Calculated properties

formula; case; theory; remark; result
Ge in place of one Al atom in the top plane of the Al(111) surface; -; rev-vdW-DF2; -; "vertical offset of Ge above the highest atoms of the clean substrate 0.02 Å; Ge displacement from the ideal lattice site 0.02 Å; distance between Ge and the closest Al atom 2.86 Å; Bader effective charge of Ge -0.79 e; maximum atomic displacement d_max in the host 0.06 Å"
Ge in place of one Pt atom 4.0 Å below the Si-terminated PtSi(011) surface; axes b < a < c; rev-vdW-DF2; -; "vertical offset of Ge above the highest atoms of the clean substrate -3.93 Å; Ge displacement from the ideal lattice site 0.15 Å; distance between Ge and the closest Si atom 2.44 Å; distance between Ge and the closest Pt atom 2.74 Å; Bader effective charge of Ge 0.06 e; maximum atomic displacement d_max in the host 0.18 Å"
Ge substituting for one Rh atom at a depth of 4.3 Å in Al/Rh-terminated RhAl(110); -; rev-vdW-DF2; -; "vertical offset of Ge above the highest atoms of the clean substrate -4.17 Å; Ge displacement from the ideal lattice site 0.16 Å; distance between Ge and the closest Al atom 2.66 Å; distance between Ge and the closest Rh atom 2.82 Å; Bader effective charge of Ge -0.81 e; maximum atomic displacement d_max in the host 0.18 Å"
Ge in place of one Ir atom 2.3 Å below the Al/Ir-terminated IrAl(110) surface; -; rev-vdW-DF2; -; "vertical offset of Ge above the highest atoms of the clean substrate -1.83 Å; Ge displacement from the ideal lattice site 0.51 Å; distance between Ge and the closest Ir atom 2.59 Å; distance between Ge and the closest Al atom 2.70 Å; Bader effective charge of Ge -0.20 e; maximum atomic displacement d_max in the host 0.40 Å"
Ge-substituted CoAl(110) (one Al replaced in the terminating Al/Co plane); -; rev-vdW-DF2; -; "vertical offset of Ge above the highest atoms of the clean substrate 0.09 Å; Ge displacement from the ideal lattice site 0.09 Å; distance between Ge and the closest Co atom 2.42 Å; distance between Ge and the closest Al atom 2.85 Å; Bader effective charge of Ge -0.11 e; maximum atomic displacement d_max in the host 0.06 Å"
Ge_Al in NiAl(110) (Al/Ni-terminated, site depth 2.1 Å); -; rev-vdW-DF2; -; "vertical offset of Ge above the highest atoms of the clean substrate -2.13 Å; Ge displacement from the ideal lattice site 0.00 Å; distance between Ge and the closest Ni atom 2.38 Å; Bader effective charge of Ge 0.00 e; maximum atomic displacement d_max in the host 0.07 Å"
single germanium atom substituted into the ruthenium lattice 2.1 Å beneath the (0001) face; -; rev-vdW-DF2; -; "vertical offset of Ge above the highest atoms of the clean substrate -2.08 Å; Ge displacement from the ideal lattice site 0.02 Å; distance between Ge and the closest Ru atom 2.60 Å; Bader effective charge of Ge 0.33 e; maximum atomic displacement d_max in the host 0.05 Å"
Ge-substituted CoSi2(111) (Si-terminated, one Si → Ge, site depth 6.1 Å); -; rev-vdW-DF2; -; "vertical offset of Ge above the highest atoms of the clean substrate -6.08 Å; Ge displacement from the ideal lattice site 0.02 Å; distance between Ge and the closest Co atom 2.34 Å; distance between Ge and the closest Si atom 2.71 Å; Bader effective charge of Ge 0.21 e; maximum atomic displacement d_max in the host 0.05 Å"
single germanium atom substituted into the molybdenum lattice 4.4 Å beneath the (110) face; -; rev-vdW-DF2; -; "vertical offset of Ge above the highest atoms of the clean substrate -4.42 Å; Ge displacement from the ideal lattice site 0.05 Å; distance between Ge and the closest Mo atom 2.72 Å; Bader effective charge of Ge -0.44 e; maximum atomic displacement d_max in the host 0.05 Å"
Ge in place of one Si atom 0.5 Å below the Si-terminated tetragonal WSi2(112) surface; -; rev-vdW-DF2; -; "vertical offset of Ge above the highest atoms of the clean substrate -0.33 Å; Ge displacement from the ideal lattice site 0.19 Å; distance between Ge and the closest Si atom 2.58 Å; distance between Ge and the closest W atom 2.71 Å; Bader effective charge of Ge -0.20 e; maximum atomic displacement d_max in the host 0.20 Å"
Ge-substituted TaSi2(10-12) (Si-terminated, one Si → Ge, site depth 1.9 Å); -; rev-vdW-DF2; -; "vertical offset of Ge above the highest atoms of the clean substrate -1.88 Å; Ge displacement from the ideal lattice site 0.03 Å; distance between Ge and the closest Si atom 2.54 Å; distance between Ge and the closest Ta atom 2.59 Å; Bader effective charge of Ge -0.52 e; maximum atomic displacement d_max in the host 0.12 Å"
Ge substituting for one Si atom at a depth of 4.4 Å in Co/Si-terminated CoSi(100); -; rev-vdW-DF2; -; "vertical offset of Ge above the highest atoms of the clean substrate -4.38 Å; Ge displacement from the ideal lattice site 0.01 Å; distance between Ge and the closest Co atom 2.35 Å; distance between Ge and the closest Si atom 2.75 Å; Bader effective charge of Ge 0.20 e; maximum atomic displacement d_max in the host 0.05 Å"
single Ge-for-Al substitution in the terminating Al plane of Al3Ti(110); -; rev-vdW-DF2; -; "vertical offset of Ge above the highest atoms of the clean substrate -0.09 Å; Ge displacement from the ideal lattice site 0.09 Å; distance between Ge and the closest Al atom 2.59 Å; distance between Ge and the closest Ti atom 2.75 Å; Bader effective charge of Ge -1.42 e; maximum atomic displacement d_max in the host 0.05 Å"
Ge_Ir in IrSi(011) (Si-terminated, site depth 0.6 Å); axes b < a < c, Ge relaxes off the site; rev-vdW-DF2; metastable, as the impurity lies lower away from the site; "vertical offset of Ge above the highest atoms of the clean substrate 0.70 Å; Ge displacement from the ideal lattice site 1.41 Å; distance between Ge and the closest Ir atom 2.45 Å; distance between Ge and the closest Si atom 2.62 Å; Bader effective charge of Ge 0.35 e; maximum atomic displacement d_max in the host 0.31 Å"
single germanium atom substituted into the tungsten lattice 4.4 Å beneath the (110) face; -; rev-vdW-DF2; -; "vertical offset of Ge above the highest atoms of the clean substrate -4.47 Å; Ge displacement from the ideal lattice site 0.05 Å; distance between Ge and the closest W atom 2.73 Å; Bader effective charge of Ge -0.32 e; maximum atomic displacement d_max in the host 0.03 Å"
single germanium atom substituted into the copper lattice 3.7 Å beneath the (110) face; -; rev-vdW-DF2; -; "vertical offset of Ge above the highest atoms of the clean substrate -3.72 Å; Ge displacement from the ideal lattice site 0.02 Å; distance between Ge and the closest Cu atom 2.56 Å; Bader effective charge of Ge 0.03 e; maximum atomic displacement d_max in the host 0.09 Å"
Ge in place of one Mo atom 0.6 Å below the Si-terminated Mo3Si(110) surface; -; rev-vdW-DF2; -; "vertical offset of Ge above the highest atoms of the clean substrate -0.41 Å; Ge displacement from the ideal lattice site 0.28 Å; distance between Ge and the closest Si atom 2.62 Å; distance between Ge and the closest Mo atom 2.68 Å; Bader effective charge of Ge -0.02 e; maximum atomic displacement d_max in the host 0.17 Å"
Ge-substituted NiSi2(111) (Si-terminated, one Si → Ge, site depth 4.6 Å); -; rev-vdW-DF2; -; "vertical offset of Ge above the highest atoms of the clean substrate -4.60 Å; Ge displacement from the ideal lattice site 0.02 Å; distance between Ge and the closest Ni atom 2.41 Å; distance between Ge and the closest Si atom 2.73 Å; Bader effective charge of Ge 0.17 e; maximum atomic displacement d_max in the host 0.06 Å"
Ge in place of one Si atom in the top plane of the Ru/Si-terminated CsCl-type RuSi(110) surface; -; rev-vdW-DF2; -; "vertical offset of Ge above the highest atoms of the clean substrate 0.39 Å; Ge displacement from the ideal lattice site 0.39 Å; distance between Ge and the closest Ru atom 2.61 Å; distance between Ge and the closest Si atom 2.94 Å; Bader effective charge of Ge 0.20 e; maximum atomic displacement d_max in the host 0.05 Å"
substitutional Ge (Si site, 1.4 Å deep) in Si-terminated RhSi(011) (MnP prototype); axes b < a < c; rev-vdW-DF2; -; "vertical offset of Ge above the highest atoms of the clean substrate -1.37 Å; Ge displacement from the ideal lattice site 0.06 Å; distance between Ge and the closest Rh atom 2.43 Å; distance between Ge and the closest Si atom 2.56 Å; Bader effective charge of Ge 0.34 e; maximum atomic displacement d_max in the host 0.11 Å"
Ge filling a single Ni vacancy 0.7 Å beneath the δ-Ni2Si(100) surface with Ni termination; axes b < a < c, Ge relaxes off the site; rev-vdW-DF2; -; "vertical offset of Ge above the highest atoms of the clean substrate 0.36 Å; Ge displacement from the ideal lattice site 1.04 Å; distance between Ge and the closest Ni atom 2.46 Å; distance between Ge and the closest Si atom 2.48 Å; Bader effective charge of Ge 0.07 e; maximum atomic displacement d_max in the host 0.22 Å"